DFT results

| formula | symmetry | case | functional | calculated minimum direct band gap [eV] | observed |
|---|---|---|---|---|---|
| Al3B5N8 | Pmm2 | at 8 GPa | HSE06@PBE | 3.933 | - |
| tungsten trioxide (WO3) | P-42_1m | - | HSE06@PBE | 2.764 | WO3 (P21/c): smallest direct gap 3.5 eV (direct optical gap, photoelectrochemical) |
| cubic perovskite barium titanate | - | -0.5% uniaxial strain along [110] | PBE0 | 3.906 | unstrained BaTiO3 (Pm-3m): band gap 3.41 eV (thermal gap from high-temperature equilibrium conductivity (above 600 C), conductivity minimum vs PO2) |
| calcium pyrotantalate (Ca2Ta2O7) | Fd-3m | - | HSE06@PBE | 4.236 | - |